{"formula": "hydroxylated monoclinic ZrO2(-111), with 2.3 terminal OH, 2.3 bridging OH and 2.3 H2O per nm²", "case": "reaction O-H* + Si2Cl6 → O-Si(SiCl3)Cl2* + HCl (first ligand exchange; SiCl3 = trichlorosilyl), lateral cell size 1.33 nm²", "xc": "r²SCAN+rVV10", "remark": "this method missed its lab check on barriers; a higher saddle may lie on the way; other bonds change too; the saddle covers only a later part of the step", "forward activation energy E_a (from the initial state) [eV]": 0.33, "barrier height measured from the separated reactants [eV]": -1.29, "maximum rise in energy from any state to a later one on the full reaction and desorption profile [eV]": 0.86}
{"formula": "orthorhombic (Pca2_1) Hf0.5Zr0.5O2(001) ferroelectric capacitor with Ta-terminated TaN(111) electrodes at zero bias", "case": "8 cation planes thick, ordered alloy, rock-salt TaN strained to fit the film, abrupt single-domain model, polarization counted from cubic fluorite, with 1/2 H added for each outermost cation at its top interface, at the top electrode", "xc": "LDA on r²SCAN+rVV10 geometries", "remark": "the same calculation in r2SCAN+rVV10 missed its lab check; an electrode reconstructed; includes any change in the interface's bonding", "n-type SBH difference between polarization states (away from minus toward the electrode) [eV]": -0.12}
{"formula": "reaction of adsorbed Al(CH3)2Cl with adsorbed ZrI4 to adsorbed Al(CH3)2ClI and adsorbed ZrI3 on Al-terminated D0₂₃-ZrAl3(110)", "xc": "rev-vdW-DF2", "remark": "this method missed its lab check; only an estimate, as no saddle converged", "activation energy relative to the separately adsorbed reactants [eV]": 1.06}
{"formula": "zinc blende SeZn", "sg": "F-43m", "case": "Nb_Zn", "xc": "r²SCAN with HSE06 band edges", "remark": "such peaks were too low in GaN", "luminescence peak if a centre of charge +2 captures an electron radiatively [eV]": 1.63}
{"formula": "unfunctionalized RuAl(110)", "case": "ordered monolayer of the phosphonic acid C6H2F5O3P (R-PO(OH)2 → RPO3H* + ½ H2, R = pentafluorophenyl), Γ = 2.66 molecules nm⁻², 1/cell", "xc": "rev-vdW-DF2", "remark": "this kind of calculation missed its lab check; r2SCAN+rVV10's magnetism here may be an artefact; such tilts were far too large", "tilt angle of the tails relative to the surface normal [degrees]": 21}
{"formula": "amorphous SiO2 with 4.1 OH per nm²", "case": "band of the Si-O stretch of OH bonded to Si (mixed with the bend of OH bonded to Si; Si-O stretch of O bonded to Hf and Si; the higher in wavenumber of 2 such; 2 modes per cell) at the reacting site before the step O-H* + (O)2Hf(C5H5)(NMe2)* → (O)3Hf(C5H5)* + HNMe2 (earlier: HfCp(NMe2)3 binds at O-H and loses NMe2 as HNMe2, then the grafted group loses NMe2 as HNMe2 to another O-H), 1.5 nm² cell", "xc": "r²SCAN+rVV10", "remark": "such values missed their lab check in r2SCAN+rVV10; one small patch, and a learned potential made the glass", "lowest harmonic frequency in the band [cm^-1]": 973, "maximum harmonic wavenumber among the band's modes [cm^-1]": 993, "band position in the harmonic approximation with the electric vector perpendicular to the surface [cm^-1]": 987, "harmonic frequency ω as probed by a surface-parallel IR field [cm^-1]": 981}
{"formula": "loss of one H atom from adsorbed HfH(NH)F to the Hf/N-terminated HfN(100) surface, leaving Hf(NH)F* and H*", "xc": "RPBE//rev-vdW-DF2", "remark": "this method puts whole depositions too far uphill", "Δ_rE for separately adsorbed species [eV]": 0.56}
{"formula": "monoclinic HfO2", "sg": "P21/c", "case": "v_O-Si_Hf complex, O site with 3 Hf ligands, mean bond length 2.08 Å, net spin moment 0 μB when the charge is +2 and 1 μB when it is +1", "xc": "DD-r²SCAN", "remark": "one charge is never the lowest (negative U); the host also self-traps holes; such values missed their lab check", "PL FWHM (0 K, hole capture, initial charge +1) [eV]": 0.51}
{"formula": "w-AlN", "case": "Zn_Al-Li_Al complex, charge 0, spin 3/2, about Cs symmetry, nucleus: N with 3 Al at 1.86 to 1.87 Å and 1 Li at 2.02 Å, 3.29 Å from the atom with the most spin", "xc": "r²SCAN on HSE06 geometries", "¹⁴N nuclear quadrupole coupling constant [MHz]": 0.90, "Voronoi atomic spin population ρ [electrons]": 0.215}
{"formula": "O2Ti", "sg": "P42/mnm", "case": "(001) cleavage, rutile-type, interlayer spacing 1.48 Å at the cleavage plane, Ti and O in the top layer of each surface", "xc": "PBEsol on rescaled r²SCAN geometries", "remark": "not checked against measurements; may depend on the slab's thickness", "relaxed work of separation W_sep in the 1×1 surface cell (both surfaces combined) [J/m²]": 2.98}
{"formula": "HCOOH on CH2CHCH2/Mo(110) at a precoverage of 2.7 CH2CHCH2/nm²", "case": "lateral cell area: 1.12 nm²", "xc": "rev-vdW-DF2", "remark": "this method missed its lab check on clean surfaces", "adsorption energy, with more negative values meaning stronger binding [eV]": -1.51, "ΔΔE_ads vs. clean surface (positive = weaker binding) [eV]": 0.18}
{"formula": "a regular Si-O bond near the interface of monoclinic HfO2(001) on amorphous SiO2", "case": "0.6 Å into the amorphous SiO2 from interface 1, total charge 0, reaction: Si-O + HF → Si-F + H-O", "xc": "RPBE", "remark": "one path at one site in one model; the bonds that change differ from those named; an end point may not be fully relaxed; not checked against measurements", "E_a (forward) [eV]": 1.82}
{"formula": "amorphous solid Ru50Ti50", "case": "structure obtained by quenching the liquid", "xc": "r²SCAN on PBEsol geometries", "remark": "a learned potential made the glass", "density of states at the Fermi level [states/(eV atom)]": 0.75}
{"formula": "alpha-Al2O3", "sg": "R-3c", "case": "v_O-Ga_Al complex, global-minimum configuration found for each charge state", "xc": "r2SCAN meta-GGA", "remark": "not checked against measurements", "E(-/0) - E_VBM [eV]": 6.33, "pressure coefficient of the (0/-1) charge transition level with respect to the valence band edge [meV/GPa]": 30, "shift per unit pressure of the (0/-1) trap depth measured from the conduction band edge, E_C − E_T [meV/GPa]": 20}
{"formula": "HfO4Zr", "sg": "Pc", "case": "Ti_Hf-Sc_Hf complex, polar orthorhombic phase, Hf and Zr in alternate (001) planes, charge 0, spin 1/2, about C1 symmetry, nucleus: Sc with 7 O at 2.10 to 2.32 Å, part of the defect, 2.16 Å from the atom with the most spin", "xc": "PBEsol on HSE06 geometries", "remark": "not checked against measurements; a lower, rearranged state exists; the sign means little, as η is near 1", "nuclear quadrupole coupling constant of ⁴⁵Sc [MHz]": -9.92}
{"formula": "hydroxylated wz-ZnO(0001) (5.6 μ-OH nm⁻²)", "case": "Sn atom (in C8H21N2Sn; bonded to 2 N and C, and to 2 O of the surface) of the adsorbed product of the step O-H* + Sn(tBu)(NMe2)3 → O-Sn(tBu)(NMe2)2* + HNMe2, surface coverage 0.92 nm⁻²", "xc": "PBEsol ΔSCF on r²SCAN+rVV10 geometries", "remark": "not checked against measurements; the slab has an unscreened polarization field; the product may have lower forms", "core-level Sn 3d5/2 binding-energy shift (relative to Sn bonded to 3 N and C in gaseous Sn(tBu)(NMe2)3) [eV]": -2.02}
{"formula": "gas-phase protonolysis CpRh(C2H4)2 + CH3SH → Rh(C2H4)2(CH3S) + CpH", "xc": "transition-state theory with Eckart tunneling on r²SCAN-D4//ωB97X-D3(BJ)", "remark": "the same calculation in ωB97M-V missed its lab check on rates; part of the path wasn't followed, so the barrier may be higher", "base-10 logarithm of the limiting high-pressure rate constant k_∞ in cm³ molecule⁻¹ s⁻¹ at 100 °C": -25.9, "base-10 logarithm of the limiting high-pressure rate constant k_∞ in cm³ molecule⁻¹ s⁻¹ at 200 °C": -23.5, "base-10 logarithm of the limiting high-pressure rate constant k_∞ in cm³ molecule⁻¹ s⁻¹ at 300 °C": -21.9, "base-10 logarithm of the limiting high-pressure rate constant k_∞ in cm³ molecule⁻¹ s⁻¹ at 400 °C": -20.8}
{"formula": "reaction of Pt(PF3)4 vapor with 2 equiv of O2 gas yielding solid platinum and 4 equiv of POF3 gas", "xc": "r²SCAN+rVV10//rev-vdW-DF2", "remark": "this method missed its lab check, putting depositions too far uphill", "E_elec(products) − E_elec(reactants) [eV]": -10.00, "Gibbs free energy change at 200 °C for gaseous reactants and products each at 1 bar [eV]": -10.48, "Gibbs free energy change at 300 °C for gaseous reactants and products each at 1 bar [eV]": -10.58, "Gibbs free energy change at 400 °C for gaseous reactants and products each at 1 bar [eV]": -10.67}
{"formula": "CaTiO3 in the perovskite structure with 1 Sr and 1 Zr substituting for Ca and Ti, respectively, per 8 f.u.", "case": "one SQS supercell relaxed to zero stress, P1 symmetry", "xc": "DFT (PBEsol)", "remark": "not checked against measurements", "wavenumber of the lowest-lying optic mode at the Brillouin-zone centre (40-atom cell, no LO–TO splitting) [cm^-1]": 81, "frequency of the hardest optical Γ mode in the 40-atom cell with no LO-TO correction [cm^-1]": 801}
{"formula": "amorphous indium gallium zinc oxide with an atomic ratio of In:Ga:Zn = 2:1:3", "case": "O atom (bonded to 1 In and 2 Zn at 1.83 to 2.08 Å), defect-free quenched configuration #7", "xc": "r2SCAN meta-GGA", "remark": "such values missed their lab check; a learned potential made the glass", "¹⁷O QCC (C_Q) [MHz]": 4.29, "asymmetry parameter of the nuclear quadrupole interaction": 0.12}
{"formula": "isolated Co atom on a graphene sheet under 3% in-plane biaxial tensile strain", "xc": "r²SCAN+rVV10", "remark": "this method missed its lab check on metal adatoms", "E_b of the adatom relative to the free atom (negative = bound) [eV]": -1.035}
{"formula": "hexagonal La2O3", "case": "Fe_La, M_tot = 4 μ_B at q = -1, M_tot = 3 μ_B at q = -2", "xc": "DD-r²SCAN", "remark": "it has rearranged away from the named sites; one vibration describes it poorly; from an extrapolated curve; such values missed their lab check", "Huang–Rhys factor on the q = -2 potential energy surface, starting from the q = -1 structure": 68}
{"formula": "interstitial O near the Ge(001)/GeO2 interface", "case": "1.2 Å within the Ge at interface 1, 2 Ge bonding partners in the 0 state and 2 Ge in the -2 state, E_F = VBM(Ge), O2 molecule as reference", "xc": "r2SCAN meta-GGA", "remark": "one site in one model; not converged with the cell's size; not checked against measurements", "formation energy of the defect with charge q = 0 [eV]": -2.33}
{"formula": "amorphous In-Ga-Zn oxide (In:Ga:Zn = 3:1:1)", "case": "In atom (bonded to 6 O at 2.13 to 2.24 Å), defect-free, quenched sample 6", "xc": "r2SCAN meta-GGA", "remark": "such values missed their lab check, which had only other elements; a learned potential made the glass", "¹¹⁵In NMR quadrupolar coupling parameter C_Q [MHz]": 144, "asymmetry parameter of the nuclear quadrupole interaction": 0.68}
{"formula": "reaction Ru(CH2CHCH2)2(cod)* → Ru(cyclo[CCH2CH2CHCHCH2CH2CH])(CH2CHCH2)2* + H* on Ru(0001) precovered with 7.5 O per nm²", "case": "1.59 nm² cell, cod: 1,5-cyclooctadiene", "xc": "RPBE//rev-vdW-DF2", "remark": "the barrier may be too high, as the path starts above the reactants' lowest state; any barrier to entering the layer is left out", "transition-state level on the energy profile, with the gas-phase reactant as zero [eV]": 2.26}
{"formula": "HF2⁻ attack on a SiH2(GeH3)-GeH3 cluster representing SiGe with Si–Ge bond rupture in aqueous medium", "case": "no extra explicit H2O, [etchant] = 1 M, associative mechanism", "xc": "PBE0-D3(BJ)/SMD//B3LYP-D4", "remark": "this method missed its lab check; with so few waters the separated reactants lie too high, so the etchant seems too reactive", "Gibbs free energy of the product complex relative to the separated reactants at 25 °C [kJ mol⁻¹]": -37.5}
{"formula": "B_Si near the SiO2/Si(001) interface", "case": "7.8 Å deep in Si, measured from interface 1", "xc": "r2SCAN meta-GGA", "remark": "one site in one model; shallow levels aren't counted", "stable charge q for E_V ≤ E_F ≤ E_C of Si [e]": -1}
{"formula": "inward migration of F at the IrSi(011) surface with Si termination", "case": "b < a < c setting, least strongly bound atom of a 5.1 nm⁻² F adlayer (4/cell), the rest staying adsorbed, lowest-energy site ≤ 2.15 Å deep → lowest-energy site 2.15–4.3 Å deep", "xc": "BEEF-vdW on rescaled rev-vdW-DF2 geometries", "remark": "not checked against measurements; a host atom moved far off its site; a whole plane shifted sideways, so it may depend on the slab's size", "energy barrier for the entire pathway, neglecting zero-point vibrational energy [eV]": 1.60}
{"formula": "O vacancy with added NH near the a-La2O3/a-SiO2 interface", "case": "1.8 Å deep in a-La2O3, measured from interface 1", "xc": "HISS", "remark": "one site in one model; a metastable level in HSE06; the passivant doesn't stay bonded at the defect; includes a wider rearrangement of the stack; an unsure charge correction; the same calculation in HSE06 missed its lab check", "+6/+5 trap level above the valence band edge of amorphous La2O3 [eV]": 2.38, "+5/+4 trap level above the valence band edge of amorphous La2O3 [eV]": 2.19, "+4/+3 trap level above the valence band edge of amorphous La2O3 [eV]": 2.84, "+3/+2 trap level above the valence band edge of amorphous La2O3 [eV]": 2.93, "+2/+1 trap level above the valence band edge of amorphous La2O3 [eV]": 3.64}
{"formula": "monolayer AlGaSe3 in the α-In2Se3 structure with atomic sequence Se–Al–Se–Ga–Se from bottom to top", "case": "a polar form but with AbBaC stacking, lattice not re-relaxed but taken from the polar form, the one with its fourfold metal below", "xc": "r2SCAN meta-GGA", "remark": "not checked against measurements", "ΔE_tot w.r.t. the polar polymorph [meV per 5-atom cell]": -5.40}
{"formula": "gas-phase dissociative ionization e⁻ + TeMe(NiPr2) → TeMe⁺ + NiPr2 + 2 e⁻", "xc": "ωB97M-V//ωB97X-D3(BJ)", "remark": "not checked against measurements", "0 K thermochemical threshold energy [eV]": 10.03}
{"formula": "the reaction Ir(EtCp)* → Ir* + (EtCp)* on Ir(100)", "xc": "harmonic transition-state theory on rev-vdW-DF2", "remark": "this method missed its lab check on barriers; DFT didn't follow the whole path", "log10 of the forward rate coefficient in s⁻¹ at 200 °C": -2.6, "log10 of the forward rate coefficient in s⁻¹ at 300 °C": 0.1, "log10 of the forward rate coefficient in s⁻¹ at 400 °C": 2.0, "log10 of the reverse rate coefficient in s⁻¹ per surface site at 300 °C, for unit coverages of the reacting species": -0.2}